First-principles data

| Crystal | Case | Theory | Remark | Result |
|---|---|---|---|---|
| a free-standing (112) film of 8 cation layers cut from tetragonal (P42/nmc) ZrO2 | indexed on a 3.6 × 3.6 × 5.2 Å cell, with 3 HF taken up on each face per 37 Å² cell | PBEsol on r2SCAN+rVV10 geometries | not checked against measurements; the bare film is only metastable; it may have no barrier to the lower form; only metastable | binding energy per adsorbed HF relative to the pristine film (negative for favorable binding) -1.945 eV |
| a free-standing (111) film of 5 cation layers cut from non-polar orthorhombic (Pbcn) Hf0.5Zr0.5O2 | indexed on a 4.9 × 5.7 × 5.2 Å cell, Hf and Zr in alternate planes, with 2 H2O taken up on each face per 48 Å² cell | PBEsol on r2SCAN+rVV10 geometries | the same calculation in r2SCAN+rVV10 missed its lab check; the bare film is only metastable; it may have no barrier to the lower form; only metastable | binding energy per adsorbed H2O relative to the pristine film (negative for favorable binding) -1.734 eV |